DFT results

Formula & Space group & Method & Remark & Relative energy E$_{rel}$ (reference: Fd$\bar{3}$m structure) [meV atom⁻¹] \\
\hline
Cu$_{2}$In & I4/mmm & DFT (PBEsol) & doubtful & 63.95 \\
Ti$_{2}$C & Pbcn & hybrid DFT (HSE06) & doubtful: it includes the strain energy of another functional's geometry & 72.41 \\